Calculated properties

With r²SCAN, we obtain for a Zn atom (bonded to 5 O; 3.17 Å from the defect) at an O vacancy (charge +2; the missing O was bonded to 2 In, 1 Ga and 1 Zn; nearest metals Zn at 2.0 Å, In at 2.4 Å, Ga at 2.6 Å, In at 2.8 Å and Zn at 3.2 Å) in a-InGaZnO₄ obtained at a quenching rate of 3 K ps⁻¹ (remark: not checked against measurements; a learned potential made the glass; without the cell's charged background, about 0.2 eV higher per unit of positive charge; with the core hole its sign may differ) an initial-state Zn 1s core-level shift (CLS) from the mean Zn binding energy in the defect-free film of -0.28 eV and an initial-state ΔBE(Zn 1s) vs. the same atom without the defect of 0.17 eV.